- perovskite SrTiO3 with 1 La for Sr and 1 Al for Ti in 4 formula units, lowest arrangement found, stress-free, space group P2, pseudocubic axes a ≤ b ≤ c: DFT-LDA (remark: the same calculation in r2SCAN+rVV10 missed its lab check; functionals disagree on whether it's polar; omits the quantum motion that keeps real SrTiO3 non-polar) soft TO mode frequency for E ∥ a 93 cm-1, soft phonon frequency for polarization along b 33 cm-1, soft-mode frequency along the c axis 171 cm-1, a-axis soft-mode contribution normalized to the a-axis ionic dielectric constant 0.16, soft-mode share of the b-axis lattice permittivity 0.33, fractional soft-mode contribution to ε_ion along c 0.59
- a (001) superlattice of rock-salt MgO and CaO, 3 and 1 cation planes in turn, stress-free, space group P4/mmm: r2SCAN+rVV10 (remark: not checked against measurements) effective number of neighbours coordinating calcium 5.9, maximum deviation of calcium from its ideal crystallographic position 0.00 angstrom, maximum deviation of oxygen from its ideal crystallographic position 0.14 angstrom